* tungsten disilicide (WSi2) [I4/mmm, tetragonal], Li diffusion via vacancies, Si-substitutional, in a pair with V_Si, rich limits at Δμ_i = 0 or zero vacancy formation energy, whichever is reached first, without other compounds: RPBE on r2SCAN geometries (remark: the same calculation in r2SCAN missed its lab check; may not be converged with the cell's size; diffusion in real samples may be far faster) activation energy of diffusion with equilibrium vacancies (W-rich) 2.15 eV, activation energy of diffusion with equilibrium vacancies (Si-rich) 2.60 eV